Task: estimate the AFQMC on cohesion (against r²SCAN) result for HgAl2Sb2O7 (R32).
Answer: change in cohesive energy on going from DFT to auxiliary-field QMC 0.01 eV atom⁻¹